Task: estimate the r2SCAN ΔSCF result for the V(O)-Al(Ga) associate in InGaZnO₄ [P2/m] (Ga and Zn ordered in rows, charge 0, on the O site with 2 Ga at 1.88 to 2.15 Å and 2 Zn at 1.97 Å, atom: O with 1 Al at 1.76 Å, 2 Zn at 2.00 to 2.01 Å and 1 Ga at 2.23 Å, 1.8 Å from the defect) (remark: such values missed their lab check).
Answer: oxygen 1s core-electron binding energy minus its value at the same site in the defect-free lattice -0.03 eV, ΔE_B(O 1s) relative to the perfect-crystal O site average 0.05 eV, initial-state term of ΔE_B(O 1s) (defective minus perfect crystal, same site) -0.09 eV and final-state contribution to the O 1s core-level shift relative to the same site in the perfect crystal 0.06 eV